DFT results

compound  space group  case  theory  result
Cr1 Cu1 O1 S1  Pm  shear strain of +1.2% between the [010] and [100] directions  DFT (PBEsol)  mean nearest-neighbour distance 2.032 Å
CsKF2  R-3m  on the lattice of CsAgF2  DFT (PBE)  mean nearest-neighbour distance 2.703 Å; average K-site bond length (6 nearest neighbors) 2.645 Å